Calculated properties

At the hybrid DFT (HSE06) level, a Ta interstitial defect in ScAl7N8 in Cm, #8 (ordered alloy) shows a dNN(Ta–N) at q = 0 of 2.05 Å.